First-principles data

| compound | space group | case | functional | remark | formation enthalpy [eV atom⁻¹] | measured |
|---|---|---|---|---|---|---|
| Ru₂GeSi | P2₁ | - | LAK | doubtful: it includes the strain energy of another functional's geometry | -0.44 | - |
| AuLiPt₂Ba₄As₄ | Imm2 | - | PBEsol | - | -0.97 | - |
| Pt4Ni4Ge3Si5 | Pm | - | PBE | doubtful: it includes the strain energy of another functional's geometry | -0.45 | - |
| ditantalum pentoxide | Pmmn | - | PBE | - | -2.84 | Ta2O5 (phase not stated): formation enthalpy -2100 kJ/mol (298 K) |
| CdCl2 | R-3m | sheet, 1 layer | r2SCAN+D4 | - | -1.34 | - |
| CdMg₄Se₅ | R3m | - | AM05 | doubtful: it includes the strain energy of another functional's geometry | -1.08 | - |
| Ru3Ga4 | C2/m | - | r2SCAN | doubtful: it includes the strain energy of another functional's geometry | -0.06 | - |
| monoclinic gallium monotelluride | C2/m | two-dimensional structure, 1L | LDA | doubtful: it includes the strain energy of another functional's geometry | -0.25 | - |